Simulation summary

Calculations on rhombohedral ordered Ba0.8Ca0.2Te (space group R-3m) with PET-OMat-S (machine-learned potential) yield a softest optical mode frequency at q = 0 (negative if unstable) of 33.23 cm⁻¹.
Calculations on POI3 (space group Pmn21) with r2SCAN+D4 yield a direction-averaged hole mass mh (harmonic mean) of 1.295 mₑ.
With HSE, we obtain for Sr2CdAsSb (space group Cmc21) a calculated bandgap of 1.05 eV.
With PBEsol+D3, we obtain for tetragonal NaGaGeO4 (space group I-4) a direction-averaged hole mass mh (harmonic mean) of 2.768 mₑ.
Calculations on cubic FeSi2 (space group Fm-3m) ((111)-plane biaxial strain: +1.5%, cell clamped out of plane) with MS-B86bl yield a density of states within about 0.2 eV of the Fermi energy of 0.899 states/eV per atom, an average electron speed at the Fermi level of 4.000 10⁵ m/s, an E(ε) − E(0) of 6.933 meV per atom and an average in-plane stress (tensile positive) of 5.575 GPa.
Calculations on orthorhombic SiH3Br (space group Cmc21) with r2SCAN+D3(BJ) yield an effective mass of electrons of 0.66 mₑ.
Calculations on monoclinic CoPdNi4 (space group C2/m) (+1.5% strain applied along the [100] axis) with GGA-PBEsol yield a density of states within about 0.2 eV of the Fermi energy of 1.365 states/eV per atom, a spin polarisation in the vicinity of the Fermi level of -76.63 %, a largest atomic spin magnetic moment of 1.837 Bohr magnetons, an E(ε) − E(0) of 1.294 meV per atom and a uniaxial stress (+ tensile, − compressive) of 2.624 GPa.
With DFT-LDA, we obtain for rhombohedral Cd5Zn2Te7 (space group R3m) a direction-averaged hole mass mh (harmonic mean) of 0.129 mₑ.
With GGA-PBEsol, we obtain for tetragonal MgCu2SiS4 (space group I-42m) a softest optical mode frequency at q = 0 (negative if unstable) of 83.31 cm⁻¹.
With HSE06+D3, we obtain for CaAu2GeS2Se2 (space group C2) (+1.2% biaxial strain in the (100) plane) a cell parameter a of 10.69 Å, a unit cell dimension b of 7.169 Å, a c of 6.521 Å, a D_calc of 5.986 g/cm^3, a mean nearest-neighbour (NN) spacing of 2.378 Å and a smallest first-neighbour distance of gold of 2.320 Å.
Calculations on monoclinic BaTiS4 (space group C2/c) with DFT-LDA (remark: doubtful: it includes the strain energy of another functional's geometry) yield a formation energy from the elements of -1.42 eV/atom.
Calculations on BaCaSn2O6 (space group P4/mmm) with G0W0+BSE yield a RI at 589 nm (incl. excitons) of 2.020.
Calculations on Pb2SnS3 (space group Pmmn) (+1% biaxial strain in the (001) plane) with r²SCAN yield a volume of 27.0 Å3/atom.
Calculations on orthopyroxene MgGeO3 (ε_biax = -2.25% in the (001) plane) with CAM-B3LYP yield a softest optical mode frequency at q = 0 (negative if unstable) of 61.98 cm⁻¹.
With PBEsol+DMFT, we obtain for monoclinic Hf2MnSe3S3 (space group Cm) a long-time d-shell moment in the paramagnet (maximum over sites) of 3.427 Bohr magnetons and a largest equal-time local magnetic moment of any d shell of 3.632 Bohr magnetons.
With PET-OMAD-S (machine-learned potential), we obtain for orthorhombic Ga6AlPSb6 (space group Imm2) a volume of 27.1 Å3/atom.